Computed values

BaNi₂P₄ in I4/mmm (after r2SCAN structural relaxation) was studied in LAK + Boltzmann transport with a constant mean free path (remark: the same calculation in r2SCAN missed its lab check), where its ordinary weak-field Hall coefficient at 295 K (negative if electron-like) (field along a) equals 5.15 ×10⁻¹⁰ m³/C, its ordinary weak-field Hall coefficient at 295 K (negative if electron-like) (field along c) equals 4.39 ×10⁻¹⁰ m³/C and its ordinary weak-field Hall coefficient at 295 K (negative if electron-like) (averaged over directions) equals 4.89 ×10⁻¹⁰ m³/C.

Within r²SCAN-D4//ωB97X-D3(BJ), the gas-phase dissociative electron attachment e⁻ + SiEtCl2 → SiEtCl + Cl⁻ (remark: not checked against measurements) is found to have a thermochemical threshold energy at 0 K of 0.14 eV.

Within DD-r²SCAN, vanadium on the Hf site in monoclinic hafnia in P2₁/c (N↑ − N↓ equivalent to 1 μB at q = +2 and 0 μB at q = +1) (remark: the same atoms are lower as another defect) is found to have a mass-weighted displacement ΔQ between the charge states (+2/+1) of 3.20 amu^½ Å and a largest displacement of an atom between the charge states (+2/+1) of 0.19 Å.

(cyclopentadienyl)trimethoxohafnium adsorbed on (3 NH₂ + 1 NH₃) per 4 top Al atoms on AlN(0001) (surface cell area 1.00 nm²) was studied in HSE06-D3(BJ)//r²SCAN+rVV10 (remark: not checked against measurements; the polar slab has an unscreened field), where its molecular adsorption energy (negative if bound) equals -0.80 eV.

Within LAK on r²SCAN geometries, an In atom (bonded to 5 O and 1 H; to 5 O without the defect; 1.90 Å from the defect) at interstitial H (charge -1; as H on metal; nearest metals In at 1.9 Å, In at 1.9 Å, In at 2.8 Å, Zn at 3.0 Å and Zn at 3.2 Å) in amorphous InGaZnO_x (In/Ga/Zn molar ratio 5/1/6) (remark: such values missed their lab check, which had only other elements; a learned potential made the glass; usually not the lowest form at this charge; the sign means little, as η is near 1) is found to have a quadrupole coupling C_Q of ¹¹⁵In of -94 MHz.

A freestanding 1.11-nm-thick (111)-oriented thin film of Ir (iridium) in Fm-3m (slab of 5 atomic layers, ordered F adlayer (7.8 atoms/nm²) on the top surface) was studied in r²SCAN, where its density of states at the Fermi level (per atom of the conductor) equals 1.04 states/(eV atom).

the gas-phase dissociative ionization e⁻ + MeCp → C6H6⁺ (SMILES CC1=CC=C[C]1) + H + 2 e⁻ (parent molecule: methylcyclopentadienyl radical) was studied in r²SCAN-D4//ωB97X-D3(BJ) (remark: not checked against measurements; a ground state's spin is unsure), where its thermochemical threshold energy at 0 K equals 12.66 eV.

Within r²SCAN+rVV10, an N atom (bonded to 2 H, and to 2 Ru of the surface) of intact adsorbed NH2 on Ru(0001)-(2×2) with 0.25 ML of O in hcp sites (θ = 0.99 nm⁻²) is found to have a bond length N-H of 1.02 Å, a shortest bond length N-Ru (to the surface) of 2.07 Å, a longest bond length N-Ru (to the surface) of 2.14 Å and a height above the adsorbate-free surface's top heavy atom of 0.5 Å.

polar orthorhombic (Pca21) HfO2 with Cd on 6.25% of the cation sites and compensating vacancies on 3.12% of the O sites (stress-free, one quasi-random Hf30Cd2O62 cell, uniform polarization reversal with the polar and spacer layers swapping roles) was studied in HSE06 on r²SCAN+rVV10 geometries (remark: not checked against measurements), where its switching barrier equals 67.4 meV per formula unit.

Within r²SCAN+rVV10, the etch step (*Ge)(*Si)SiF2 + HF(g) → (*Ge)SiF3 + *SiH (HF breaking the Si-Si back bond; once the site has reacted with 1 HF) on Si0.5Ge0.5(100)-(2×1), with one H on each dimer atom (at the Si that starts bonded to F at 1.60, F at 1.61, Si at 2.35 and Ge at 2.39 Å, whose 2.35 Å bond breaks, 1.22 nm² cell) (remark: not checked against measurements; one random arrangement of the alloy) is found to have an adsorption energy before reaction (negative if bound) of -0.30 eV and a reaction energy (from the separated reactants to the product) of -1.31 eV.

The Fᵢ defect in zincblende indium(III) antimonide in F-43m was studied in DD-RSH-CAM (remark: an unsure finite-size correction; a lower state may be missing; spin-orbit coupling matters here, and is left out; a charge may not be stable; this method missed its lab check), where its transition level above valence band (+1/-1) equals 0.04 eV and its transition level below conduction band (+1/-1) equals 0.40 eV.

Within ωB97M-V//ωB97X-D3(BJ), the gas-phase ion-pair formation e⁻ + Fe(O2CH)2 → Fe(O2CH)⁺ + O2CH⁻ + e⁻ (remark: not checked against measurements) is found to have a thermochemical threshold energy at 0 K of 8.91 eV.